Computed values

crystal & system & method & remark & result \\
\hline
amorphous-phase In2O3 & O atom (neighbours In at 2.04 Å (which has 5 O), In at 2.07 Å (5 O), In at 2.16 Å (5 O); 2.89 Å from the defect) at an O vacancy (charge 0; the missing O was bonded to 4 In; nearest metals In at 1.6 Å, In at 2.1 Å, In at 2.1 Å and In at 2.7 Å) & LAK with a full core hole on r²SCAN geometries & such values missed their lab check; a learned potential made the glass; it may ionize in a larger cell & change in oxygen K-edge X-ray absorption onset energy from that of the same atom without the defect -0.31 eV; shift of the intensity-weighted mean energy of the O K-edge absorption vs. the same atom with the defect absent 0.11 eV \\
amorphous In-Ga-Zn oxide (In:Ga:Zn = 1:1:4) & O atom (of a hydroxyl; neighbours Zn at 2.01 Å (which has 4 O), Zn at 2.09 Å (5 O), In at 2.21 Å (6 O); H at 0.974 Å; 0.97 Å from the defect) at interstitial H (charge +1; as a hydroxyl; nearest metals Zn at 2.3 Å, Zn at 2.5 Å, Zn at 2.5 Å, In at 2.6 Å and Ga at 2.7 Å) & r²SCAN with a full core hole & such values missed their lab check; a learned potential made the glass & change in oxygen K-edge X-ray absorption onset energy from that of the same atom without the defect 1.89 eV; shift of the intensity-weighted mean energy of the O K-edge absorption vs. the same atom with the defect absent 1.11 eV \\
amorphous InGaZnO_x (In/Ga/Zn molar ratio 1/3/2) & O atom (of those within 4 Å) whose 1s level changes most at an O vacancy (charge 0) & r²SCAN with half a core hole & such values missed their lab check; a learned potential made the glass & shift of the O K-edge absorption threshold with respect to the same atom in the absence of the defect, maximum across 16 sites 0.29 eV; O K-edge NEXAFS onset shift scatter (1σ, N = 16 sites) 0.44 eV; O K-edge XAS onset shift vs. the same atom without the defect (mean of the 4 sites with 2 Ga and 1 Zn nearest neighbors) -0.11 eV; O K-edge XAS onset shift vs. the same atom without the defect (mean of the 3 sites with 1 Ga and 3 Zn nearest neighbors) -0.08 eV; O K-edge XAS onset shift vs. the same atom without the defect (mean of the 3 sites with 1 In and 2 Ga nearest neighbors) -0.58 eV; shift of the onset of the O K-edge absorption (relative to the same atom without the defect, mean over the 3 sites where it's bonded to 1 In, 2 Ga and 1 Zn) -0.72 eV \\
amorphous InGaZnO_x (In/Ga/Zn molar ratio 2/1/1) & O atom (of a hydroxyl; neighbours Zn at 2.01 Å (which has 4 O), In at 2.22 Å (6 O), In at 2.37 Å (7 O); H at 0.967 Å; 0.97 Å from the defect) at interstitial H (charge +1; as a hydroxyl; nearest metals Zn at 2.3 Å, In at 2.6 Å, In at 2.7 Å, In at 2.9 Å and In at 2.9 Å) & r²SCAN with a full core hole & such values missed their lab check; a learned potential made the glass & change in oxygen K-edge X-ray absorption onset energy from that of the same atom without the defect 1.71 eV; shift of the intensity-weighted mean energy of the O K-edge absorption vs. the same atom with the defect absent 0.95 eV \\
amorphous InGaZnO_x (In/Ga/Zn molar ratio 1/3/6) & O atom (neighbours Zn at 1.88 Å (which has 4 O), Zn at 1.99 Å (4 O), Zn at 2.03 Å (4 O), Zn at 2.09 Å (4 O); 3.8 Å from the defect) at an O vacancy (charge 0; the missing O was bonded to 2 Ga and 2 Zn; nearest metals Ga at 1.4 Å, Ga at 1.6 Å, Zn at 2.1 Å, Zn at 2.5 Å and Zn at 3.3 Å) & r²SCAN with a full core hole & such values missed their lab check; a learned potential made the glass & change in oxygen K-edge X-ray absorption onset energy from that of the same atom without the defect 0.02 eV; shift of the intensity-weighted mean energy of the O K-edge absorption vs. the same atom with the defect absent 0.14 eV \\
amorphous In-Ga-Zn oxide (In:Ga:Zn = 5:1:6) & O atom (neighbours In at 2.02 Å (which has 5 O), In at 2.19 Å (6 O), In at 2.20 Å (7 O); 2.93 Å from the defect) at an O vacancy (charge +2; the missing O was bonded to 1 In and 3 Zn; nearest metals Zn at 1.8 Å, Zn at 2.4 Å, Zn at 2.5 Å, Zn at 2.9 Å and In at 3.2 Å) & r²SCAN with a full core hole & such values missed their lab check; a learned potential made the glass & change in oxygen K-edge X-ray absorption onset energy from that of the same atom without the defect -0.25 eV; shift of the intensity-weighted mean energy of the O K-edge absorption vs. the same atom with the defect absent -0.16 eV \\
amorphous-phase InGaZnO4 & O atom (neighbours Zn at 1.94 Å (which has 4 O), Zn at 1.95 Å (4 O), Zn at 2.06 Å (5 O), In at 2.51 Å (6 O); 3.32 Å from the defect) at an O vacancy (charge 0; the missing O was bonded to 2 In and 2 Zn; nearest metals In at 1.7 Å, Zn at 1.8 Å, In at 2.4 Å, Ga at 3.0 Å and Zn at 3.5 Å) & r²SCAN with half a core hole & such values missed their lab check; a learned potential made the glass; includes a lasting rearrangement of the glass & change in oxygen K-edge X-ray absorption onset energy from that of the same atom without the defect -0.63 eV; shift of the intensity-weighted mean energy of the O K-edge absorption vs. the same atom with the defect absent -0.51 eV \\
amorphous ternary oxide containing indium and gallium in a mole ratio of 1 to 1 & O atom (neighbours Ga at 1.95 Å (which has 3 O), In at 2.23 Å (6 O), In at 2.23 Å (6 O), In at 2.37 Å (6 O); 2.6 Å from the defect) at an O vacancy (charge 0; the missing O was bonded to 1 In and 2 Ga; nearest metals Ga at 1.7 Å, Ga at 1.7 Å, In at 2.5 Å, In at 2.9 Å and Ga at 3.2 Å) & LAK with a full core hole on r²SCAN geometries & such values missed their lab check; a learned potential made the glass & change in oxygen K-edge X-ray absorption onset energy from that of the same atom without the defect 0.01 eV; shift of the intensity-weighted mean energy of the O K-edge absorption vs. the same atom with the defect absent -0.37 eV \\